When Al4S4TeSe (space group #44) is calculated with HSE06 hybrid DFT, the alloy formation enthalpy from the I41md parent compounds Al2S2Se and Al2S2Te is 1.526 meV/atom.